| Compound | Space group | Theory | Remark | Result |
|---|---|---|---|---|
| tetragonal CaFe2As2 (calcium iron arsenide) | I4/mmm | DFT-r2SCAN | - | computed electronic band gap 0.0 eV |
| cubic CaNd6Se8 | Fm-3m | DFT-r2SCAN | 4f moments left out | net spin moment 0.0 Bohr magnetons per atom |